Calculations on In<sub>2</sub>AlPAs<sub>2</sub> (space group Cm) with DFT-PBEsol yield a calculated widest gap near the Fermi level of 0.386 eV and a calculated gap between filled and empty levels of 0.386 eV. With PET-OMat-S+D3(BJ) (machine-learned potential), we obtain for neutral antisite Ge on the C sublattice in Ge<sub>2</sub>CO<sub>2</sub> (space group I-4m2) (25-atom simulation cell, with respect to the elemental phases) a defect formation energy of 2.81 eV.